DFT results

MgCu2-type ZrFe2, neutral Zr vacancy, 24-atom supercell, Fe-rich conditions by PBEsol => formation energy 2.11 eV
BaPbCl4 (P4/mmm, No. 123), neutral Pb vacancy, vs. pure elements, 24 atoms/cell by PET-OMat-S (machine-learned potential) => formation energy 5.63 eV
TaRuRh2 (P4/mmm, No. 123), neutral H interstitial, vs. pure elements, 32 atoms/cell by r²SCAN => formation energy -0.23 eV
Si13C (Imm2, No. 44), neutral Si vacancy (site 3 of 7), 28-atom supercell, C-rich conditions by MACE-MPA-0 (machine-learned potential) => formation energy 2.77 eV
AgCuHgSnTe4 (I-4, No. 82), neutral Hg vacancy, vs. pure elements, 32 atoms/cell by r²SCAN+rVV10 (remark: doubtful) => formation energy 0.97 eV
Au3Ag7Sn (P3m1), neutral Ag vacancy (next to 7 Ag, 2 Au and 2 Sn), 33-atom cell, from the pure elements by HSE06 (remark: doubtful: it includes the strain energy of another functional's geometry) => formation energy 0.43 eV
ordered Ge0.5Si3.5C (R3m, No. 160), neutral C vacancy (next to 3 Ge and 1 Si), vs. pure elements, 30 atoms/cell by TM (remark: doubtful: it includes the strain energy of another functional's geometry) => formation energy -0.26 eV
Ba2CuPoO6 (Fm-3m, No. 225), neutral Po vacancy, vs. pure elements, 40 atoms/cell by PBEsol (remark: doubtful) => formation energy 7.21 eV
HfRhP (P31m), neutral Rh-on-Hf antisite, 27-atom cell, from the pure elements by LDA (remark: doubtful: it includes the strain energy of another functional's geometry) => formation energy 2.64 eV
ZrTiSi (P31m, No. 157), neutral Zr vacancy, vs. pure elements, 27 atoms/cell by LAK (remark: doubtful: it includes the strain energy of another functional's geometry) => formation energy 4.76 eV
Sr2Au4ZnGe3 (P-4m2, No. 115), neutral Ge vacancy (4-fold site), vs. pure elements, 30 atoms/cell by LDA (remark: doubtful: it includes the strain energy of another functional's geometry) => formation energy 1.98 eV
MnCu2O5 (C2/m), neutral O vacancy (2-fold site), 32-atom cell, from the pure elements by HSE06 (remark: doubtful: it includes the strain energy of another functional's geometry) => formation energy -4.41 eV
Mg6Pt5Au (P2/m, No. 10), neutral Pt vacancy (next to 8 Mg and 4 Pt), vs. pure elements, 24 atoms/cell by HSE06 (remark: doubtful: it includes the strain energy of another functional's geometry) => formation energy 2.37 eV
Hf3ZrTaS10 (P3m1, No. 156), neutral S vacancy (site 5 of 10), vs. pure elements, 45 atoms/cell by LDA (remark: doubtful: it includes the strain energy of another functional's geometry) => formation energy 3.60 eV
InGa5As5Sb (Pm, No. 6), neutral Ga vacancy (site 2 of 5), vs. pure elements, 24 atoms/cell by SCAN+rVV10 (remark: doubtful: it includes the strain energy of another functional's geometry) => formation energy 3.20 eV
NaCaCoH6 (F-43m, No. 216), neutral Na vacancy, vs. pure elements, 36 atoms/cell by SevenNet-0 (machine-learned potential) => formation energy 2.12 eV
Ti3Nb2Ru6Al (Pmm2, No. 25), neutral Al-on-Nb antisite defect (site 2 of 2), vs. pure elements, 24 atoms/cell by LAK (remark: doubtful: it includes the strain energy of another functional's geometry) => formation energy -1.78 eV
IrCu7 (Fm-3m, No. 225), neutral Ir vacancy, 32-atom supercell, Cu-rich conditions by SOGGA (remark: doubtful: it includes the strain energy of another functional's geometry) => formation energy 2.23 eV
Ca2CoNi3As4 (P-4m2, No. 115), neutral Ni self-interstitial, vs. pure elements, 30 atoms/cell by MACE-MPA-0 (machine-learned potential) => formation energy 1.29 eV
Sc2InF7 (Cmmm), neutral F interstitial, 30-atom cell, from the pure elements by SevenNet-0 (machine-learned potential) => formation energy -2.50 eV
RhAu2Bi4 (C2/m, No. 12), neutral Rh-on-Au antisite defect (next to 2 Au and 6 Bi), vs. pure elements, 28 atoms/cell by PBEsol => formation energy 0.16 eV
CdHg4SSe4 (Imm2, No. 44), neutral S self-interstitial, vs. pure elements, 30 atoms/cell by r²SCAN+D4 => formation energy 1.02 eV
SrBeAsH (P4/nmm), neutral Be vacancy, 32-atom cell, from the pure elements by PBEsol (remark: doubtful) => formation energy 1.58 eV
Au2In2SnBi (R3m, No. 160), neutral Bi-on-In antisite defect (4-fold site), vs. pure elements, 24 atoms/cell by LDA (remark: doubtful: it includes the strain energy of another functional's geometry) => formation energy 0.43 eV